Calculated properties

We ran r2SCAN+rVV10 on monoclinic Ag2PuTe4Tl2 in C2/m and found that its largest sphere-integrated spin magnetic moment is 4.72 μB.

When GdBCO (Gd-123) is calculated with r2SCAN, the largest sphere-integrated spin magnetic moment is 6.88 μB. Experiment gives it an ordered moment of 7.4 μB (for Gd, neutron diffraction).